Calculated properties

r²SCAN with HSE06 band edges run on Au on top of CdZnTe2(110) (remark: this method failed a lab check: a barrier's change between two contacts on one III–V crystal; this method failed a lab check: a barrier's change between two nitrides or other such compounds on Si or Ge) finished: n-type Schottky barrier height = 0.69 eV, p-type Schottky barrier height = 0.78 eV
r²SCAN with HSE06 band edges run on Zr3Fe on top of Si(100) (remark: this method failed its lab check) finished: n-type Schottky barrier height = 0.32 eV, p-type Schottky barrier height = 0.80 eV
r²SCAN+rVV10 with HSE06 band edges run on HfRu(100) contact on PrN(100) (remark: this method failed a lab check: a barrier's change between two metals on one substrate; 4f levels left out) finished: n-type Schottky barrier height = -0.44 eV, p-type Schottky barrier height = 0.86 eV
r²SCAN+rVV10 with HSE06 band edges run on Mo(110) contact on HfS2(0001) (remark: this method failed a lab check: a barrier's change between two metals on one substrate) finished: n-type Schottky barrier height = 0.20 eV, p-type Schottky barrier height = 1.64 eV